Compound	Space group	Case	Theory	Remark	Result
CsNa2RhCl6	R-3	-	DFT (r2SCAN)	without LO-TO splitting	highest Γ-point phonon frequency 310 1/cm
GeGa₂O₄	Ama2	-1% biaxial strain parallel to (010)	DFT (r2SCAN)	-	average volume per atom 14.5 A^3/atom
Rb₂PdF₂Br₂	Pmm2	-	DD-RSH-CAM	-	calculated band-gap energy 5.23 eV
Zr₄NiPd intermetallic	I422	-	MACE-MPA-0 (machine-learned potential)	-	average volume per atom 19.6 A^3/atom
IrRhCdIn intermetallic	F4̄3m	-	RPA@r²SCAN	-	formation energy -0.21 eV per atom
barium zinc gallium germanide (BaZnGa₂Ge)	I4̄m2	-	DFT (LDA)	-	average volume per atom 21.0 A^3/atom
Mn2CoGe	F-43m	+1.5% uniaxial strain along [001]	DFT (LDA)	-	average volume per atom 11.0 A^3/atom
GaAl₂PSb₂	P3m1	+1.2% biaxial strain parallel to (0001)	DFT-PBEsol	-	frequency of the lowest Γ-point optical mode (negative values denote imaginary frequencies) 44.34 1/cm; lattice thermal conductivity at 300 K, averaged over x, y and z 14.87 W m-1 K-1; phonon thermal conductivity perpendicular to the c-axis at 300 K 15.16 W m-1 K-1; c-axis κ_lat at 300 K 14.30 W m-1 K-1; isotopically pure lattice thermal conductivity κ_pure at 300 K, averaged over x, y and z 15.11 W m-1 K-1
tin carbide (Sn₇C₃)	Imm2	-	DFT-PBEsol	without LO-TO splitting	highest Γ-point phonon frequency 605 1/cm
hafnium zirconium titanium sulfide (HfZrTiS₆)	Cm	-1.2% strain applied along the [010] axis	rVV10	without LO-TO splitting	highest Γ-point phonon frequency 336 1/cm
W₃MoS₄O₄	Pm	-	HISS	-	calculated band-gap energy 1.35 eV
Ca₄AsSbO	I4mm	-	evGW@r²SCAN	-	calculated Eg (direct) 2.915 eV
H₂AlBr₅	P1	-	rVV10	-	calculated Eg (direct) 3.711 eV
copper indium telluride (Cu₅InTe)	P4/mmm	-	vdW-DF-C09	-	average volume per atom 15.9 A^3/atom
InSnCu₄ intermetallic	F4̄3m	in the InNbCu₄ lattice	DFT (r2SCAN)	without LO-TO splitting	highest Γ-point phonon frequency 322 1/cm
strontium zinc tin silicide (SrZn₂SnSi)	I4mm	-	LAK	doubtful: it includes the strain energy of another functional's geometry	formation energy -0.23 eV per atom